[r2SCAN meta-GGA] Y4RhSi [P4/mcc]: D_calc = 5.32 g/cc, formation energy ΔEcp relative to the most competing phases = 91 meV/atom, cohesive energy = 5.03 eV/atom, total density of states (TDOS) at EF = 0.62 per eV per atom
[r2SCAN+rVV10] Rb2PtF6 (rubidium hexafluoroplatinate(IV)) [P-3m1, No. 164]: D_calc = 5.66 g/cc, formation energy ΔEcp relative to the most competing phases = -79 meV/atom, cohesive energy = 3.88 eV/atom
[r2SCAN+U] K2Ti2O5 (potassium dititanate) [Fdd2, No. 43]: D_calc = 2.50 g/cc
[r2SCAN+rVV10] TlLuTe2 [R3m, No. 160]: D_calc = 7.88 g/cc, cohesive energy = 4.10 eV/atom; vs measured: TlLuTe2 (α-NaFeO2 type, R-3m): density 7.73 g/cm³ (X-ray density)
[r2SCAN+rVV10] ZrBrCl [Pnma], no spin: D_calc = 4.70 g/cc, cohesive energy = 4.66 eV/atom
[r2SCAN meta-GGA] MgMnSi [P4/nmm, No. 129]: D_calc = 3.56 g/cc, formation energy ΔEcp relative to the most competing phases = 33 meV/atom, cohesive energy = 3.45 eV/atom, total density of states (TDOS) at EF = 0.39 per eV per atom
[r2SCAN meta-GGA] LiCa2AlGe2 [P3m1]: D_calc = 3.35 g/cc, cohesive energy = 3.39 eV/atom, total density of states (TDOS) at EF = 0.11 per eV per atom
[r2SCAN+rVV10] N2O4 [C2/m], no spin: D_calc = 1.81 g/cc, cohesive energy = 3.68 eV/atom; vs measured: N2O4 (solid, Im-3): density 1.979 g/cm³ (78 K)
[r2SCAN+rVV10] KAgO2 [Pmmm, No. 47]: D_calc = 4.88 g/cc, formation energy ΔEcp relative to the most competing phases = -54 meV/atom, cohesive energy = 3.27 eV/atom
[r2SCAN meta-GGA] HgHf(BO3)2 [R-3, No. 148]: D_calc = 7.34 g/cc, formation energy ΔEcp relative to the most competing phases = 19 meV/atom, cohesive energy = 6.13 eV/atom
[r2SCAN meta-GGA] MnSc2S4 [Fd-3m, No. 227]: D_calc = 3.04 g/cc, formation energy ΔEcp relative to the most competing phases = -14 meV/atom, cohesive energy = 5.20 eV/atom; vs measured: density 3.03 g/cm³ (spinel, X-ray density, X-ray diffraction)
[r2SCAN meta-GGA] HgMo6Se6S2 [R-3, No. 148]: D_calc = 6.94 g/cc, cohesive energy = 4.29 eV/atom, total density of states (TDOS) at EF = 0.328 per eV per atom